Calculated properties

Within r2SCAN meta-GGA, Y₃NiIn₃Ge₂ [P6̄2m] is found to have an electronic density of states at the Fermi level N(E_F) of 0.49 per eV per atom.
Within r2SCAN meta-GGA, Ta5RhIr4 [P4/mmm] is found to have an interband ε_2 at 3 eV of 26 and an interband ε_2 at 5 eV of 14.
La₂Ru₅Si₄ [Fmmm] was studied in r2SCAN meta-GGA, where its unscreened plasma frequency equals 2.06 eV, its root-mean-square Fermi velocity equals 4.06 ×10⁵ m/s, its ρ_0λ product equals 50.4 ×10⁻¹⁶ Ω m², its minimum plasma frequency equals 1.92 eV, its largest principal plasma frequency equals 2.17 eV and its resistivity × MFP along the best axis equals 43.6 ×10⁻¹⁶ Ω m².
Within r2SCAN meta-GGA, BaCuTe₂O₇ [Ama2] is found to have a stiffness coefficient c44 of 28.0 GPa, a stiffness coefficient c55 of 65.3 GPa and a stiffness coefficient c66 of 33.6 GPa.
Zr₃Ir [I4̄2m] was studied in r2SCAN meta-GGA, where its DOS at E_F with SOC equals 1.02 per eV per atom and its cohesive energy with SOC equals 6.37 eV atom⁻¹.
Within r2SCAN+rVV10, Rb3Tl2InI6 [C2/m] is found to have a mean Rb Bader volume of 30.3 Å³, a mean Tl Bader volume of 34.6 Å³, a mean In Bader volume of 33.7 Å³ and a mean I Bader volume of 57.6 Å³.
PdAu2Sn2Sb2 [C2/m] was studied in r2SCAN meta-GGA, where its reflectivity at 450 nm equals 71 %, its reflectivity at 550 nm equals 70 %, its reflectivity at 633 nm equals 69 % and its reflectivity at 650 nm equals 69 %.
Ca₂Pd₃Zn [R3̄m] was studied in r2SCAN meta-GGA, where its electric field gradient V_zz at Ca equals -0.08 ×10²¹ V/m², its asymmetry parameter of the electric field gradient at Ca equals 0.00, its Ca quadrupolar coupling constant C_Q (absolute value) equals 0.081 MHz, its Ca NQR frequency ν_NQR (highest line) equals 0.017 MHz, its electric field gradient V_zz at Pd equals -12.3 ×10²¹ V/m² and its asymmetry parameter of the electric field gradient at Pd equals 0.71.
Within r2SCAN+U, Mn2Cm2O7 [Fd-3m] is found to have a minimum manganese–oxygen bond distance d_min of 1.95 Å and a shortest Cm–O bond length of 2.19 Å.
Cu₈Au [I4/mmm] was studied in r2SCAN meta-GGA, where its first-neighbor distance r(Cu–Cu) equals 2.48 Å and its minimum copper–gold bond distance d_min equals 2.63 Å.
Within r2SCAN+rVV10, Fr₂PaBr₆ [Fm3̄m] is found to have an electron density-of-states effective mass of 7.6 mₑ, a CB effective density of states at 300 K of 5.3e+20 cm⁻³, a CB1–CB2 separation within the CBM spin channel of 0.00 eV, an absolute energy difference between the majority- and minority-spin conduction band edges of 0.49 eV, a density of states effective mass of holes of 22 mₑ and an effective valence band density of states (300 K) of 2.5e+21 cm⁻³.
Bi₂CoTiO₆ [Pm] was studied in r2SCAN+U, where its mass density equals 7.44 g/cm^3.
Ce4Pd12Sn25 [Im-3] was studied in r2SCAN meta-GGA, where its enthalpy of formation equals -0.49 eV atom⁻¹.
CrPd₅S [P4/mmm] was studied in r2SCAN meta-GGA, where its electric field gradient V_zz at Cr equals -0.46 ×10²¹ V/m², its asymmetry parameter of the electric field gradient at Cr equals 0.00, its Cr quadrupolar coupling constant C_Q (absolute value) equals 1.67 MHz, its Cr NQR frequency ν_NQR (highest line) equals 0.835 MHz, its electric field gradient V_zz at S equals 1.48 ×10²¹ V/m² and its asymmetry parameter of the electric field gradient at S equals 0.00.
Within r2SCAN meta-GGA, Na2Si2O5 [Pbcn] is found to have a minimum silicon–oxygen bond distance d_min of 1.59 Å and a minimum sodium–oxygen bond distance d_min of 2.28 Å.
La3Mg4Ge4 [Immm] was studied in r2SCAN meta-GGA, where its lanthanum 5d occupation number per atom equals 2.4, its mean energy of the filled lanthanum 5d states measured from the Fermi level equals -1.78 eV, its lanthanum 4f occupation number per atom equals 0.1, its mean energy of the filled lanthanum 4f states measured from the Fermi level equals -1.53 eV, its germanium 4s occupation number per atom equals 1.5 and its mean energy of the filled germanium 4s states measured from the Fermi level equals -8.72 eV.
Within r2SCAN meta-GGA, Ba₃Ca₃Mn₂N₈ [P2₁2₁2₁] is found to have a magnetisation μ_0M of 0.087 T.
TlIn2WF8 [C2/m] was studied in HSE06 hybrid DFT, where its maximum absolute local magnetic moment on W (atomic-sphere integration) equals 0.91 μ_B.
BaSr2Cu2 [P4/mbm] was studied in r2SCAN meta-GGA, where its computed E_gap equals 0.00 eV.
BaIn7Sn5 [Imm2] was studied in r2SCAN meta-GGA, where its ρλ figure of merit along the worst transport axis equals 24.3 ×10⁻¹⁶ Ω m².
Within r2SCAN+U, Na2Mn(CO3)2 [R-3] is found to have an average Na Bader charge of 0.89 e, an average Mn Bader charge of 1.62 e, an average C Bader charge of 2.36 e and an average O Bader charge of -1.35 e.
RbAcW2O8 [C2/m] was studied in r2SCAN meta-GGA, where its computed E_gap equals 4.20 eV.
SrNp₂N₄ [I4₁/amd] was studied in r2SCAN meta-GGA, where its cell volume per atom equals 17.7 Å3/atom.
tristrontium magnesium disilicate [C2/c] was studied in r2SCAN shifted to the HSE06 gap, where its refractive index at 589 nm in a direction 9° from the a axis equals 1.72, its index of refraction along b at a wavelength of 589 nm equals 1.73 and its refractive index (589 nm, nearly ⊥ ab plane) equals 1.74.
Within r2SCAN meta-GGA, diniobium trioxide [C2/c] is found to have a PDOS(E_F) of niobium 4d orbitals per eV per atom of Nb of 0.42 and a PDOS(E_F) of oxygen 2p orbitals per eV per atom of O of 0.068.
HfTi₃Mn₈ [P3m1] was studied in r2SCAN meta-GGA, where its logarithmic derivative of the magnetic moment with respect to volume equals 1.71 and its bulk modulus (K) equals 88.1 GPa.
Si [Pbam] was studied in r2SCAN meta-GGA, where its silicon 3p occupation number per atom equals 2.8 and its band center ε_3p − E_VBM of occupied Si states equals -3.43 eV.
SrCu2Ga2Al [Cmcm] was studied in r2SCAN meta-GGA, where its average Sr Bader charge equals 1.32 e, its average Cu Bader charge equals -0.63 e, its average Ga Bader charge equals -0.51 e and its average Al Bader charge equals 0.97 e.
C₆H₄CoN₄O₂ [P2₁2₁2₁] was studied in r2SCAN+rVV10, where its electron density-of-states effective mass equals 16 mₑ, its CB effective density of states at 300 K equals 1.6e+21 cm⁻³, its CB1–CB2 separation within the CBM spin channel equals 0.00 eV, its hole effective mass equals 24 mₑ, its density of states effective mass of holes equals 12 mₑ and its effective valence band density of states (300 K) equals 1e+21 cm⁻³.
RaYbSi₄N₇ [P6₃mc] was studied in r2SCAN meta-GGA, where its energy separation to the next valence band of the same spin equals 0.00 eV.
Within HSE06 hybrid DFT, CsCeIn₂I₆ [R3] is found to have a maximum absolute local magnetic moment on Ce (atomic-sphere integration) of 1.01 μ_B.
Within r2SCAN+rVV10, RbCaBiI₆ [P312] is found to have a cell volume per atom of 46.8 Å3/atom.